Computed values

r2SCAN+rVV10 gives the band of the bend of OH bonded to Si (mixed with the motion of the slab's own bonds; the lower in wavenumber of 2 such; one mode per cell) at the reacting site after the step O-HfCl3* + MeNH2 → O-HfCl2(NHMe)* + HCl (earlier: HfCl4 binds at O-H and loses Cl as HCl) on α-cristobalite SiO2(101) with 4.9 single silanols per nm² (1.6 nm² cell) (remark: such values missed their lab check in r2SCAN+rVV10; the product may have lower forms; less sure, as it couples to atoms that were held) a harmonic wavenumber of 866 cm-1.